* NbNiIrAl (No. 119), Ir-193 Moessbauer spectrometry: r²SCAN iridium isomer shift referenced to metallic iridium 1.20 mm/s
* Sc4IrAu2Zn (No. 166), Ir-193 Moessbauer spectrometry: r²SCAN iridium isomer shift referenced to metallic iridium 2.10 mm/s
* Ti6IrZn (Amm2), 193Ir Mössbauer spectrum: r²SCAN iridium isomer shift referenced to metallic iridium 1.99 mm/s
* La4Ir2F (No. 227), Ir-193 Moessbauer spectrometry: r²SCAN iridium isomer shift referenced to metallic iridium 3.49 mm/s
* LaCoIr2Ga4 (No. 166), Ir-193 Moessbauer spectrometry: r²SCAN iridium isomer shift referenced to metallic iridium 0.04 mm/s
* HfZrRuIr (No. 216), Ir-193 Moessbauer spectrometry: r²SCAN iridium isomer shift referenced to metallic iridium 1.55 mm/s, quadrupole splitting ΔEQ of Ir 0.00 mm/s
* BaIr2AsP (No. 107), Ir-193 Moessbauer spectrometry: r²SCAN iridium isomer shift referenced to metallic iridium -0.65 mm/s
* Na4Pd3IrO8 (No. 12), Ir-193 Moessbauer spectrometry: r²SCAN iridium isomer shift referenced to metallic iridium -0.71 mm/s